Sn(110) (I41/amd)/YRh2(110) (Fd-3m), coincidence cell 2 by r2SCAN+rVV10 => work of separation 3.05 J/m², shortest distance across 2.59 Å, contact potential 0.242 eV
monolayer BiOCl on ZrN(100) by r2SCAN+rVV10 with HSE06 band edges (remark: this method failed a lab check: a barrier's change between two contacts, against spectra) => hole barrier 4.30 eV
2D heterostructure CdCl2/MoTe2 by r2SCAN+rVV10 with HSE06 band edges (remark: this method failed a lab check: barrier for holes) => hole barrier from the lower sheet into the upper 3.86 eV
MoS2 on GeH by r2SCAN+rVV10 with HSE06 band edges => electron barrier from the lower sheet into the upper -1.02 eV
Cmcm HfGe2(001) on Pnna BiNbO4(010) by r2SCAN+rVV10 (remark: this method failed a lab check: work of separation) => work of separation 0.834 J/m²
TaO2(100) (P42/mnm)/ZnAl2O4(111) (Fd-3m) contact by r2SCAN+rVV10 with HSE06 band edges (remark: this method failed a lab check: a barrier's change between two metals on one substrate) => electron barrier 2.14 eV, hole barrier 3.90 eV
TiN(100) (Fm-3m)/GaO2H(100) (Pnma) by r2SCAN+rVV10 => shortest distance across 2.23 Å, interface dipole -0.593 eV
Te(10-10) (P3121) covered by BaO(100) (Fm-3m) by r2SCAN+rVV10 with HSE06 band edges => valence offset (film less substrate) -1.30 eV, conduction offset (film less substrate) 1.51 eV
GaAsO4(01-12) (P3121) covered by NiSi3P4(102) (I-42m) by r2SCAN+rVV10 with HSE06 band edges => valence offset (film less substrate) 4.09 eV, conduction offset (film less substrate) -0.310 eV
Ag(110) (Fm-3m)/OsAl2(110) (I4/mmm) contact, coincidence cell 3 by r2SCAN+rVV10 with HSE06 band edges (remark: this method failed a lab check: a barrier's change between two metals on one substrate) => electron barrier 1.08 eV, hole barrier -0.0456 eV
PbTe(100) (Fm-3m)/ZnSb2O6(100) (P42/mnm) by r2SCAN+rVV10 => work of separation 0.732 J/m², shortest distance across 2.35 Å, interface dipole -1.50 eV
TiN(001) deposited on corundum-type In2O3(11−20) by r2SCAN+rVV10 with HSE06 band edges => electron barrier -0.679 eV
interface between YSi and CdS(000-1) by r2SCAN with HSE06 band edges (remark: this method failed a lab check: a barrier's change between two contacts on one III–V crystal; this method failed a lab check: a barrier's change between two nitrides or other such compounds on Si or Ge) => electron barrier 0.377 eV, hole barrier 1.79 eV
YIr2(100) (Fd-3m)/Ba4As2O(001) (I4/mmm) by r2SCAN+rVV10 (remark: this method failed a lab check: work of separation) => work of separation 2.24 J/m²
R-3m HgIn(10-14) on R-3m MoB2(01-12) by r2SCAN+rVV10 => work of separation 2.38 J/m², shortest distance across 2.42 Å, contact potential -0.00412 eV
TmOI(001) (P4/nmm)/SrTa2O6(001) (Pnma) by r2SCAN+rVV10 => work of separation 0.318 J/m², shortest distance across 3.07 Å, interface dipole -0.190 eV